Calculated properties

* amorphous MoO₃ with an OH density of 4.1 nm⁻², as a model of native Mo oxide, reaction Mo(cht)(CO)3 → Mo(cht)(CO)2* + CO (Mo(cht)(CO)3 = tricarbonyl(cycloheptatriene)molybdenum), 10 Pa gas pressure, 1.46 nm² cell: transition-state theory on rev-vdW-DF2//r2SCAN+rVV10 (remark: this method missed its lab check on sticking probabilities; an electron probably moves on adsorption; an upper limit; from a constrained structure, not a true saddle; one patch of a glass that a learned potential made; with estimated vibrations) kB T² d ln k/dT for the reaction from the adsorbed state at 250 °C 0.46 eV, log10 k_fwd (k_fwd in s⁻¹, adsorbed reactant) at 250 °C 7.6
* clean TiN(100), reaction H2 → H* + H* (on the surface's metal atoms), 10 Pa gas pressure, 1.16 nm² cell: transition-state theory on r2SCAN+rVV10 (remark: this method missed its lab check on barriers) kB T² d ln k/dT for the reaction from the adsorbed state at 250 °C 1.06 eV, log₁₀ of the Arrhenius prefactor for the surface reaction starting from the adsorbed state, in s⁻¹, at 250 °C 12.2, log10 k_fwd (k_fwd in s⁻¹, adsorbed reactant) at 250 °C 2.0, decadic logarithm of the reverse reaction rate constant, k in s⁻¹, at 250 °C 7.2, log10 of the reactive sticking coefficient at 250 °C -11.3
* OH-terminated amorphous Al₂O₃ (7.2 OH nm⁻²), reaction O-H* + WOCl4 → O-WOCl3* + HCl, 10 Pa gas pressure, 1.11 nm² cell: transition-state theory on rev-vdW-DF2//r2SCAN+rVV10 (remark: this method missed its lab check on sticking probabilities; a higher saddle may lie on the way; includes a surface proton's move; one patch of a glass that a learned potential made; other bonds change too; the slab has a lower form) kB T² d ln k/dT for the reaction from the adsorbed state at 250 °C 0.24 eV, log10 k_fwd (k_fwd in s⁻¹, adsorbed reactant) at 250 °C 11.0
* amorphous Si₃N₄ with surface densities of 4.3 NH₂ and 4.3 NH per nm², reaction N-H* + Ru(EtCp)(NC4H4) → N-Ru(EtCp)* + pyrrole (Ru(EtCp)(NC4H4) = (ethylcyclopentadienyl)(pyrrolyl)ruthenium) at a full inhibitor layer of acetylacetone (enol) (bound by Hacac + NH2* → C5H7O2* + NH3; 3.4 per nm²), 10 Pa gas pressure, 1.16 nm² cell: transition-state theory on rev-vdW-DF2//r2SCAN+rVV10 (remark: not checked against measurements; from a constrained structure, not a true saddle; its edge-sharing tetrahedra may be unusually reactive; one patch of a glass that a learned potential made; the slab has a lower form; with estimated vibrations) kB T² d ln k/dT for the reaction from the adsorbed state at 250 °C 5.79 eV, log10 k_fwd (k_fwd in s⁻¹, adsorbed reactant) at 250 °C -43.5, log10 of the reactive sticking coefficient at 250 °C -56.4
* clean Cu(111), reaction Si(nBu)(OH)3 → C4H11O3Si* + H* (by O-H scission; Si(nBu)(OH)3 = butyltrihydroxysilane), 10 Pa gas pressure, 0.88 nm² cell: transition-state theory on optB88-vdW//r2SCAN+rVV10 (remark: r2SCAN+rVV10 missed its lab check on sticking probabilities; crowded by its periodic images) kB T² d ln k/dT for the reaction from the adsorbed state at 250 °C 0.86 eV, log10 k_fwd (k_fwd in s⁻¹, adsorbed reactant) at 250 °C 4.1, decadic logarithm of the reverse reaction rate constant, k in s⁻¹, at 250 °C 3.5, log10 of the reactive sticking coefficient at 250 °C -4.9
* methylated amorphous SiO2 (a model of SiOCH), with 2.8 Si-CH3 and 1.4 OH per nm², reaction OH* + pyrrole → NC4H4* + H2O, 1.45 nm² cell, gas at 10 Pa: transition-state theory on r2SCAN+rVV10 (remark: this method missed its lab check on sticking probabilities; one patch of a glass that a learned potential made; the slab may have a lower form) kB T² d ln k/dT for the reaction from the adsorbed state at 250 °C 1.89 eV, log₁₀ of the Arrhenius prefactor for the surface reaction starting from the adsorbed state, in s⁻¹, at 250 °C 11.7, log10 k_fwd (k_fwd in s⁻¹, adsorbed reactant) at 250 °C -6.4, decadic logarithm of the reverse reaction rate constant, k in s⁻¹, at 250 °C -0.8, log10 of the reactive sticking coefficient at 250 °C -17.0
* clean W(110), reaction Mo(PhEt)2 → C16H19Mo* + H* (by C-H scission; Mo(PhEt)2 = bis(ethylbenzene)molybdenum) at a full inhibitor layer of acetic acid (bound by AcOH → C2H3O2* + ½ H2; 7.4 per nm²), less one molecule per cell,, 10 Pa gas pressure, 1.48 nm² cell: transition-state theory on r2SCAN+rVV10 (remark: not checked against measurements; an unconfirmed saddle; with estimated vibrations) kB T² d ln k/dT for the reaction from the adsorbed state at 250 °C 1.60 eV, log₁₀ of the Arrhenius prefactor for the surface reaction starting from the adsorbed state, in s⁻¹, at 250 °C 11.6, log10 k_fwd (k_fwd in s⁻¹, adsorbed reactant) at 250 °C -3.8, decadic logarithm of the reverse reaction rate constant, k in s⁻¹, at 250 °C 8.4, log10 of the reactive sticking coefficient at 250 °C -17.3
* clean Ru(0001), reaction [C4H10O3P]H* + Hf(NEtMe)4 → [C4H10O3P]Hf(NEtMe)3* + HNEtMe (Hf(NEtMe)4 = tetrakis(ethylmethylamido)hafnium) at a full inhibitor layer of butylphosphonic acid (bound by BuPO3H2 → PC4H10O3* + ½ H2; 5.7 per nm²), 10 Pa gas pressure, 1.57 nm² cell: transition-state theory on rev-vdW-DF2//r2SCAN+rVV10 (remark: not checked against measurements; a lower path may exist; from a constrained structure, not a true saddle; the reference layer relaxed to a lower form; with estimated vibrations) kB T² d ln k/dT for the reaction from the adsorbed state at 250 °C 7.17 eV, log10 k_fwd (k_fwd in s⁻¹, adsorbed reactant) at 250 °C -59.3, log10 of the reactive sticking coefficient at 250 °C -74.1
* Cu₂O(100) with 5.6 bridging OH/nm² (model of native copper oxide), reaction O-H* + Ti(NMe2)4 → O-Ti(NMe2)3* + HNMe2 (Ti(NMe2)4 = tetrakis(dimethylamido)titanium), 10 Pa gas pressure, 1.43 nm² cell: transition-state theory on r2SCAN+rVV10 (remark: this method missed its lab check on sticking probabilities) kB T² d ln k/dT for the reaction from the adsorbed state at 250 °C 0.10 eV, log₁₀ of the Arrhenius prefactor for the surface reaction starting from the adsorbed state, in s⁻¹, at 250 °C 10.6, log10 k_fwd (k_fwd in s⁻¹, adsorbed reactant) at 250 °C 9.6, decadic logarithm of the reverse reaction rate constant, k in s⁻¹, at 250 °C 6.9, log10 of the reactive sticking coefficient at 250 °C 0.0
* (110)-oriented silicon terminated with one hydrogen per topmost surface atom, reaction Si-H* + PH3 → Si-PH2* + H2, 10 Pa gas pressure, 1.25 nm² cell: transition-state theory on rev-vdW-DF2//r2SCAN+rVV10 (remark: this method missed its lab check on sticking probabilities; with estimated vibrations) kB T² d ln k/dT for the reaction from the adsorbed state at 250 °C 1.96 eV, log10 k_fwd (k_fwd in s⁻¹, adsorbed reactant) at 250 °C -7.9, decadic logarithm of the reverse reaction rate constant, k in s⁻¹, at 250 °C -6.3, log10 of the reactive sticking coefficient at 250 °C -20.9
* clean Mo(110), reaction Ru(tmm)(CO)3 → Ru(tmm)(CO)2* + CO* (Ru(tmm)(CO)3 = tricarbonyl(trimethylenemethane)ruthenium) at a full inhibitor layer of 3-hexyne (bound by hexyne → C6H9* + ½ H2; 3.3 per nm²), 10 Pa gas pressure, 1.54 nm² cell: transition-state theory on r2SCAN+rVV10 (remark: not checked against measurements; from a constrained structure, not a true saddle; with estimated vibrations) kB T² d ln k/dT for the reaction from the adsorbed state at 250 °C 1.66 eV, log₁₀ of the Arrhenius prefactor for the surface reaction starting from the adsorbed state, in s⁻¹, at 250 °C 10.8, log10 k_fwd (k_fwd in s⁻¹, adsorbed reactant) at 250 °C -5.1, decadic logarithm of the reverse reaction rate constant, k in s⁻¹, at 250 °C -5.3, log10 of the reactive sticking coefficient at 250 °C -18.9
* amorphous Si₂N₂O surface terminated with 1.7 NH₂, 3.4 OH and 3.4 NH groups per nm², reaction N-H* + PCl3 → N-PCl2* + HCl, 10 Pa gas pressure, 1.18 nm² cell: transition-state theory on rev-vdW-DF2//r2SCAN+rVV10 (remark: this method missed its lab check on sticking probabilities; its edge-sharing tetrahedra may be unusually reactive; one patch of a glass that a learned potential made; the saddle covers only part of the step; the slab has a lower form) kB T² d ln k/dT for the reaction from the adsorbed state at 250 °C 0.89 eV, log10 k_fwd (k_fwd in s⁻¹, adsorbed reactant) at 250 °C 2.5, log10 of the reactive sticking coefficient at 250 °C -9.8
* OH-terminated amorphous Ta₂O₅ (4.7 OH nm⁻²), reaction C5H13O3Si* + H2O → C5H14O3Si + OH* at a full inhibitor layer of trimethoxy(propyl)silane (bound by Si(nPr)(OMe)3 + H* → SiC5H13O2* + CH4O; 1.6 per nm²), 10 Pa gas pressure, 1.27 nm² cell: transition-state theory on ωB97M-V//r2SCAN+rVV10 (remark: r2SCAN+rVV10 missed its lab check on layers' densities and losses; one patch of a glass that a learned potential made; the slab has a lower form) kB T² d ln k/dT for the reaction from the adsorbed state at 250 °C 1.14 eV, log10 k_fwd (k_fwd in s⁻¹, adsorbed reactant) at 250 °C 0.9, decadic logarithm of the reverse reaction rate constant, k in s⁻¹, at 250 °C 5.4, Arrhenius activation energy for desorption of the gaseous product at 250 °C 1.42 eV, log10 of the rate coefficient for desorption of the gaseous product in s⁻¹ at 250 °C 6.4, log10 of the reactive sticking coefficient at 250 °C -10.9
* clean Pt(111), reaction butanal → C4H7O* + H* (by C-H scission), 10 Pa gas pressure, 1.07 nm² cell: transition-state theory on r2SCAN+rVV10 (remark: this method missed its lab check on sticking probabilities; its electronic state is in doubt) kB T² d ln k/dT for the reaction from the adsorbed state at 250 °C 0.09 eV, log₁₀ of the Arrhenius prefactor for the surface reaction starting from the adsorbed state, in s⁻¹, at 250 °C 12.5, log10 k_fwd (k_fwd in s⁻¹, adsorbed reactant) at 250 °C 11.7, decadic logarithm of the reverse reaction rate constant, k in s⁻¹, at 250 °C 2.1, log10 of the reactive sticking coefficient at 250 °C 0.0
* hydroxylated m-ZrO₂(1̄11) slab carrying 4.5 bridging OH per nm², reaction O-H* + Ru(EtCp)2 → O-Ru(EtCp)* + EtCpH (Ru(EtCp)2 = bis(ethylcyclopentadienyl)ruthenium) at a full inhibitor layer of trimethoxy(propyl)silane (bound by Si(nPr)(OMe)3 + H* → SiC5H13O2* + CH4O; 2.3 per nm²), less one molecule per cell,, 10 Pa gas pressure, 1.33 nm² cell: transition-state theory on ωB97M-V//r2SCAN+rVV10 (remark: not checked against measurements; with estimated vibrations) kB T² d ln k/dT for the reaction from the adsorbed state at 250 °C 3.29 eV, log10 k_fwd (k_fwd in s⁻¹, adsorbed reactant) at 250 °C -19.2, decadic logarithm of the reverse reaction rate constant, k in s⁻¹, at 250 °C 8.2, log10 of the reactive sticking coefficient at 250 °C -25.1
* amorphous HfO2 with 6.7 OH per nm², reaction O-H* + MoO2Cl2 → O-MoO2Cl* + HCl, 1.19 nm² cell, gas at 10 Pa: transition-state theory on ωB97M-V//r2SCAN+rVV10 (remark: r2SCAN+rVV10 missed its lab check on sticking probabilities; a lower path may exist; one patch of a glass that a learned potential made; with estimated vibrations) kB T² d ln k/dT for the reaction from the adsorbed state at 250 °C 0.70 eV, log10 k_fwd (k_fwd in s⁻¹, adsorbed reactant) at 250 °C 6.6, decadic logarithm of the reverse reaction rate constant, k in s⁻¹, at 250 °C 11.1, log10 of the reactive sticking coefficient at 250 °C 0.0
* Si0.5Ge0.5(100)-(2×1), with one H on each dimer atom, reaction Si2H6 → SiH2(SiH3)* + H* (opening one of the surface's Si-Ge bonds), 1.22 nm² cell, gas at 10 Pa: transition-state theory on rev-vdW-DF2//r2SCAN+rVV10 (remark: this method missed its lab check on sticking probabilities; one random arrangement of the alloy; with estimated vibrations) kB T² d ln k/dT for the reaction from the adsorbed state at 250 °C 1.84 eV, log10 k_fwd (k_fwd in s⁻¹, adsorbed reactant) at 250 °C -5.0, decadic logarithm of the reverse reaction rate constant, k in s⁻¹, at 250 °C -5.3, log10 of the reactive sticking coefficient at 250 °C -18.2
* OH-terminated amorphous TiO₂ (4.1 OH nm⁻²), reaction O-[C3H9Si]* + Hf(NMe2)4 → O-Hf(NMe2)3* + [C3H9Si]NMe2 (Hf(NMe2)4 = tetrakis(dimethylamido)hafnium) at a full inhibitor layer of (dimethylamino)trimethylsilane (bound by SiMe3(NMe2) + H* → SiC3H9* + C2H7N; 3.4 per nm²), 10 Pa gas pressure, 1.46 nm² cell: transition-state theory on r2SCAN+rVV10 (remark: not checked against measurements; from a constrained structure, not a true saddle; one patch of a glass that a learned potential made; with estimated vibrations) kB T² d ln k/dT for the reaction from the adsorbed state at 250 °C 1.31 eV, log₁₀ of the Arrhenius prefactor for the surface reaction starting from the adsorbed state, in s⁻¹, at 250 °C 9.2, log10 k_fwd (k_fwd in s⁻¹, adsorbed reactant) at 250 °C -3.4, decadic logarithm of the reverse reaction rate constant, k in s⁻¹, at 250 °C 2.7, log10 of the reactive sticking coefficient at 250 °C -17.4